Calculated properties

Within PBEsol ΔSCF on r2SCAN+rVV10 geometries, a surface Zn atom (bonded to O and 2 F, and to 2 F of the adsorbate; 2.7 Å below the adsorbate-free surface's top heavy atom) beside reacted F2 (split into 2 × F (on Zn)) on ZnO(10-10) (wurtzite), fluorinated, 11.9 F per square nanometre (coverage 0.75 × 10¹⁴ cm⁻²) (remark: its lab check passed, but had no case like this; the surface is metastable, as it has a lower form; other products may be lower) is found to have a Zn 2p3/2 core-level shift with respect to the substrate line of 0.92 eV.